DFT results

amorphous multicomponent oxide with In, Ga and Zn cations in a mole ratio of 2:3:1, O atom (bonded to 1 In and 2 Ga; 3.77 Å from the defect) at interstitial H (charge +1; as a hydroxyl; nearest metals Ga at 2.4 Å, Ga at 2.5 Å, Ga at 2.9 Å, Ga at 2.9 Å and In at 3.4 Å) by HSE06 on r2SCAN geometries (remark: such values missed their lab check; a learned potential made the glass) => oxygen-17 quadrupolar coupling C_Q 6.02 MHz
α-quartz SiO2(0001) with 9.7 geminal silanols per nm², band of the antisymmetric Si-O stretch of OH bonded to Si (mixed with the bend of OH bonded to Si; 2 modes per cell) at the reacting site before the step O-H* + HfCl4 → O-HfCl3* + HCl, 1.4 nm² cell by DFT (PBEsol) (remark: not checked against measurements) => integrated IR absorption intensity per cell, polarised along the surface normal 0.5 km/mol
MgO(111) (hydroxylated, initial bridging OH: 13.1 nm⁻², HCl adsorbed: 2.2 nm⁻²), in-plane supercell area: 0.92 nm2 by r2SCAN+rVV10 => mean Bader charge (added Cl held by hydrogen bonds alone) -0.69 e
CH3C(CH2)CH3 adsorbed on Al-terminated D023-ZrAl3(110) by detailed balance with unit sticking on r2SCAN+rVV10//rev-vdW-DF2 (remark: the same calculation in rev-vdW-DF2 missed its lab check on binding energies) => log₁₀ of the desorption rate coefficient in s⁻¹ at 200 °C 8.6, log₁₀ of the desorption rate coefficient in s⁻¹ at 300 °C 10.1, log₁₀ of the desorption rate coefficient in s⁻¹ at 400 °C 11.2
pristine (-111) facet of m-HfO2, B atom (bonded to 3 F, and to O of the surface) of intact adsorbed BF3, at a coverage of 0.76/nm² by r2SCAN+rVV10 => shortest B–F bond 1.34 Å, length of the longest boron–fluorine bond 1.51 Å, bond length between adsorbate B and surface O 1.41 Å, perpendicular height above the outermost heavy atom of the adsorbate-free substrate 1.1 Å
a Si vacancy near the interface of HfO2/SiO2 on Si(110), 0.8 Å into the Si from interface 1, the upper (110) face of Si against SiO2, at a site bonded to 1 O + 3 Si by TASK (remark: one site in one model; shallow levels aren't counted; includes a wider rearrangement of the stack) => charge state stable for all Fermi levels in the Si band gap 0.00 e
Cl on Se's site beside Cl on Se's site across the layer in free-standing monolayer 2H-WSe2 by hybrid DFT (HSE06) => most positive stable charge state 2 e, minimum stable defect charge q_min -1 e
the gas-phase dissociative ionization e⁻ + Cu(nacnac)(SMe2) → Cu(nacnac) + Me2S⁺ + 2 e⁻, nacnac: N,N'-dimethyl-2,4-pentanediiminato by ωB97M-V//ωB97X-D3(BJ) (remark: not checked against measurements) => 0 K thermochemical limit for the reaction 9.50 eV
(0001) surface of fluorinated α-Al2O3, 15.3 F atoms/nm², reaction Al(OiPr)2* + F* → Al vacancy + AlF(OiPr)2(g) at a top Al atom (originally bonded to 3 O and 3 F), in-plane supercell area: 1.37 nm2 by RPBE//r2SCAN+rVV10 (remark: not checked against measurements; a state may be metastable) => desorption energy of the etching product 0.83 eV
amorphous Ga-Zn oxide (Ga:Zn = 2:1), O atom (bonded to 2 Ga and 1 Zn; 3.90 Å from the defect) at interstitial H (charge -1; as a hydroxyl; nearest metals Ga at 2.4 Å, Zn at 2.6 Å, Zn at 2.7 Å, Zn at 3.1 Å and Ga at 3.2 Å) by DFT (r2SCAN) (remark: not checked against measurements; a learned potential made the glass; metals trap two of the electrons; without the cell's charged background, about 0.2 eV higher per unit of positive charge; with the core hole its sign may differ) => O 1s binding energy shift in the initial-state approximation, relative to the O mean in the pristine film 0.26 eV, initial-state chemical shift of the O 1s XPS binding energy from the same atom's defect-free value 0.09 eV
the reaction SiH3CH3* → SiH2CH3* + H* on Ni-terminated δ-Ni2Si(100) (axes b < a < c) precovered with 2.9 PF3 per nm², 1.05 nm² cell by optB88-vdW//rev-vdW-DF2 (remark: the same calculation in rev-vdW-DF2 missed its lab check on clean surfaces' barriers; the layer rearranges into a higher form than its reference, and a lower one may exist) => ETS − E(separately adsorbed products) 0.60 eV, ETS relative to the gas-phase reactant -1.32 eV, TS energy shift, covered minus clean surface, gas-referenced 0.14 eV
cyclo[CH2CH2CH2CH2CH]* on Pt(111) by r2SCAN+rVV10//rev-vdW-DF2 (remark: the same calculation in rev-vdW-DF2 missed its lab check) => energy of formation from CH4(g) and H2(g) 3.37 eV
oxygen-vacancy–fluorine complex near the interface of an amorphous Al2O3 film on amorphous SiO2, a-SiO2 side of interface 1, d = 0.5 Å by hybrid DFT (HSE06) (remark: one site in one model; a lower state of another sort isn't counted; includes a wider rearrangement of the stack; not checked against measurements) => Eb (positive if bound) vs. interstitial F 4.7 Å into amorphous SiO2, EF at the valence band maximum of amorphous Al2O3 5.03 eV
α-AlF3(01-12), five-coordinated site, reaction Al(tfac)2* + F* + Htfac(g) → Al(tfac)3* + HF(g) (tfac = trifluoroacetylacetonate) at a top Al atom (originally bonded to 5 F), in-plane supercell area: 1.92 nm2 by r2SCAN+rVV10 (remark: not checked against measurements; a state may be metastable; crowded by its periodic images) => reaction energy of the ligand's uptake 1.43 eV
otherwise H-terminated InN(0001), reaction C2H5* + H* → C2H6(g) (recombinative desorption) at two neighbouring top atoms (In-C2H5 and In-H), θ(H) = 3/4, in-plane cell area 1.30 nm² by r2SCAN+rVV10 (remark: this method missed its lab check on barriers) => activation energy 1.74 eV
aqueous conversion of [Sr(SO4)(OH)(H2O)5]⁻ (capped trigonal prismatic, singlet, ligand bound by 1 sulfuryl O) to [Sr(SO4)(OH)(H2O)3]⁻ (trigonal prismatic, singlet, ligand bound by 2 sulfuryl O), balanced by liquid water; ligand, in any protonation state: sulfate by ωB97M-V/SMD//B3LYP-D4 with no outer waters (remark: not checked against measurements) => standard free energy change ΔG° at 25 °C 6.9 kJ/mol
post-reaction complex for the gas-phase ligand metathesis WH3F3 + AlH3 → WH4F2 + AlH2F, singlet spin state by ωB97X-D3(BJ) => MBO of the extra F–Al bond between the two reactants 0.80, net charge of the first reactant fragment from Hirshfeld population analysis -0.26 e
free-standing rutile (P42/mnm) GeO2(110) slab with 6 cation layers, 2×1 cell, bare, 2 Al and 1 V_O per 36 Å² cell with Al substituted for Ge, dopants in the outermost cation layer by one-shot HSE06 on r2SCAN+rVV10 orbitals and geometries (remark: the same calculation in r2SCAN+rVV10 missed its lab check) => energy change on moving Al from the slab center to the given site (negative if downhill) -0.459 eV per Al
bare Al(111), Cl atom (bonded to Al of the surface; one of 2 alike) of reacted Cl2 (split into 2 × Cl (on Al)), coverage 0.91 per nm² by r2SCAN+rVV10 (remark: other products may be lower) => bond length between adsorbate Cl and surface Al 2.18 Å, perpendicular height above the outermost heavy atom of the adsorbate-free substrate 2.6 Å
hexagonal La2O3, Bi dopant on a La site (BiLa), μ_tot(q = 0) = 0 μB, μ_tot(q = -1) = 1 μB, q = 0 in a metastable atomic configuration by HISS (remark: one charge is never the lowest (negative U); the host also self-traps holes; such values missed their lab check) => emission linewidth at 0 K for hole capture by the -1 charge state 0.47 eV
Ge, In–S complex (InGe–SGe), at the measured lattice, charge 0, spin 1/2, about C3v symmetry, nucleus: Ge with 4 Ge at 2.45 to 2.46 Å, 2.45 Å from the atom with the most spin, mean of 6 alike by hybrid DFT (HSE06) (remark: the cell is far too small for this state; sensitive to the k-mesh; the isotropic part lacks core polarization) => ⁷³Ge principal hyperfine coupling constant of smallest magnitude -5.84 MHz, ⁷³Ge A-tensor principal component (second largest in magnitude) -6.37 MHz, ⁷³Ge principal hyperfine coupling constant (largest in magnitude) -7.47 MHz
amorphous multicomponent oxide with In, Ga and Zn cations in a mole ratio of 5:1:3, O atom (neighbours Zn at 1.90 Å (which has 4 O), Zn at 2.01 Å (4 O), Zn at 2.03 Å (4 O), In at 2.29 Å (5 O); 3.36 Å from the defect) at an O vacancy (charge +2; the missing O was bonded to 2 In and 2 Zn; nearest metals In at 2.1 Å, Zn at 2.4 Å, In at 2.6 Å, Zn at 2.8 Å and Zn at 2.8 Å) by LAK ΔSCF on r2SCAN geometries (remark: not checked against measurements; a learned potential made the glass; includes a lasting rearrangement of the glass; without the cell's charged background, about 0.2 eV higher per unit of positive charge) => O 1s core-level binding energy shift relative to the O average in the defect-free film -0.30 eV
atomic O adsorbate on the RuAl (110) facet terminated by both Al and Ru, O at its most stable site, 1.3 atoms/nm² by BEEF-vdW on rescaled rev-vdW-DF2 geometries (remark: the same calculation in rev-vdW-DF2 missed its lab check on pure metals) => ΔE_ads for H2O(g) + * → O* + H2(g) (negative if exothermic) -0.63 eV
amorphous oxide of In and Zn in the atomic ratio 1:3, O atom (bonded to 1 In and 3 Zn; 3.00 Å from the defect) at interstitial H (charge -1; as H on metal; nearest metals Zn at 1.6 Å, Zn at 1.7 Å, Zn at 2.8 Å, Zn at 3.1 Å and Zn at 3.2 Å) by DFT (r2SCAN) (remark: such values missed their lab check; a learned potential made the glass; usually not the lowest form at this charge; includes a lasting rearrangement of the glass) => oxygen-17 quadrupolar coupling C_Q 1.21 MHz, quadrupole asymmetry parameter η 0.51
β-Si3N4(0001) surface terminated with 6.0 NH2 and 6.0 NH per nm², band of the N-H stretch of hydrogen-bonded NH2 bonded to Si (the higher in wavenumber of 2 such; one mode per cell) at the reacting site after the step N-Hf(NH2)(NMe2)2* + NH3 → N-Hf(NH2)2(NMe2)* + HNMe2 (earlier: Hf(NMe2)4 binds at N-H and loses NMe2 as HNMe2, then NH3 replaces the grafted group's NMe2 with NH2, releasing HNMe2), slab model with a cell area of 1.5 nm² by r2SCAN+rVV10 (remark: the product may have lower forms) => average length of the stretching bonds 1.012 Å, bond-projected interatomic force constant in Cartesian coordinates 41.3 eV/Å², H···N H-bond distance 2.14 Å
zinc blende AlN with Sb on 8.33% of the cation sites, stress-free, one quasi-random Al44Sb4N48 cell by DFT (PBEsol) (remark: not checked against measurements) => a lattice parameter 4.437 Å
gas-phase oxidative addition Ir(EtCp)(CO) + HCl → IrH(EtCp)Cl(CO) by r2SCAN-D4//ωB97X-D3(BJ) (remark: the same calculation in ωB97M-V missed its lab check on activation energies; strong spin-orbit coupling is left out) => transition-state enthalpy relative to the separated reactants at 298 K for the triplet pathway -6.8 kJ/mol
CH3Cl adsorbed on Al-terminated NiAl(100) by r2SCAN+rVV10//rev-vdW-DF2 (remark: the same calculation in rev-vdW-DF2 missed its lab check) => adsorption energy, with more negative values meaning stronger binding -0.55 eV, energy of formation from CH4(g), HCl(g) and H2(g) 0.39 eV
gas-phase protolysis MoO2(acac)2 + HN(CH3)2 → MoO2(N(CH3)2)(acac) + Hacac, Hacac: acetylacetone (enol), acac: acetylacetonate by transition-state theory with Eckart tunneling on r2SCAN-D4//ωB97X-D3(BJ) (remark: the same calculation in ωB97M-V missed its lab check on rates) => log10 of the bimolecular rate constant in cm³/(molecule·s) at 100 °C (high-pressure limit) -17.4, log10 of the bimolecular rate constant in cm³/(molecule·s) at 200 °C (high-pressure limit) -16.9, log10 of the bimolecular rate constant in cm³/(molecule·s) at 300 °C (high-pressure limit) -16.6, log10 of the bimolecular rate constant in cm³/(molecule·s) at 400 °C (high-pressure limit) -16.4
amorphous In-Ga-Zn oxide (In:Ga:Zn = 1:4:1), Ga atom (bonded to 4 O; 3.11 Å from the defect) at interstitial H (charge -1; as H on metal; nearest metals Ga at 1.6 Å, Ga at 1.6 Å, Ga at 2.5 Å, Ga at 3.1 Å and Ga at 3.3 Å) by HSE06 on r2SCAN geometries (remark: such values missed their lab check; a learned potential made the glass; usually not the lowest form at this charge; includes a lasting rearrangement of the glass) => ⁷¹Ga quadrupole coupling C_Q (eQV_zz/h) -26.2 MHz
the reaction CH2OH* → HCHO* + H* on Al-terminated Ni2Al3(10-11) by rev-vdW-DF2 (remark: this method missed its lab check) => activation energy from the adsorbed reactant 0.57 eV
underdense amorphous InGaZnO4 of density 5.53 g/cm³, O atom (neighbours Ga at 1.89 Å (which has 4 O), In at 2.06 Å (5 O), In at 2.16 Å (6 O)), sample 6, generated by quenching, no defect introduced, smeared by 1 eV, energy axis anchored to the peak position measured for ZnO by r2SCAN with a full core hole (remark: such values missed their lab check; a learned potential made the glass) => photon energy at which the O K-edge absorption cross section first reaches 0.25 Mb 531.71 eV, O K-edge XAS centroid (528–548 eV) 538.34 eV, oxygen K-edge absorption peak energy (1st of 2 peaks) 533.4 eV, photon energy of O K-edge absorption peak 2 of 2 536.7 eV